Computed values

low-density a-InGaZnO₄ (ρ = 5.24 g/cm³), Ga atom (bonded to 4 O; 2.96 Å from the defect) at an O vacancy holding one H (charge +1; as H on metal; the missing O was bonded to 2 In and 1 Ga; nearest metals In at 2.0 Å, Ga at 2.0 Å, In at 2.1 Å, Ga at 3.0 Å and In at 3.5 Å) / r2SCAN meta-GGA (remark: not checked against measurements; a learned potential made the glass; without the cell's charged background, about 0.2 eV higher per unit of positive charge; with the core hole its sign may differ) / Ga 1s BE shift (initial state only) vs. mean Ga BE of the defect-free film 0.58 eV / initial-state ΔBE(Ga 1s) vs. the same atom without the defect 0.04 eV